At the HSE06-D3//r2SCAN+rVV10 level, Hf(NMe2)4 adsorbed on GaN(10-10), with one F on each top Ga and one H on each top N (adsorbed without dissociation, 1.01/nm²) (remark: not checked against measurements; at best metastable, as a reacted form is lower in r2SCAN+rVV10) shows an adsorption energy (negative if bound) of -1.63 eV.
At the r2SCAN+rVV10 level, SiHMe3 adsorbed on bare monoclinic HfO2(001) (adsorbed without dissociation, 0.95/nm²) (remark: not checked against measurements; the surface is metastable, as it has a lower form; at best metastable, as a reacted form is lower in r2SCAN+rVV10) shows an adsorption energy (negative if bound) of -1.03 eV.
At the optB88-vdW//rev-vdW-DF2 level, HI(ads) on Ru(0001) at a preadsorbed DMBD coverage of 1.3 nm⁻² (1.59 nm² cell, dmbd: 2,3-dimethylbutadiene) (remark: the same calculation in rev-vdW-DF2 missed its lab check on clean surfaces) shows an adsorption energy E_ads (negative = bound) of -0.77 eV.
At the rev-vdW-DF2 level, chd adsorbed on Rh(111) precovered with 1.3 hfac per nm² (1.57 nm² cell, chd: 1,3-cyclohexadiene, hfac: hexafluoroacetylacetonate) (remark: this method missed its lab check on clean surfaces) shows an adsorption energy E_ads (negative = bound) of -2.63 eV.
According to RPBE//rev-vdW-DF2, Mo(N(CH3)2)4 adsorbed on Mo(110) precovered with 14.3 Zn per nm² (surface cell area 1.75 nm²) (remark: the same calculation in rev-vdW-DF2 missed its lab check on clean surfaces) has an adsorption energy E_ads (negative = bound) of -0.12 eV.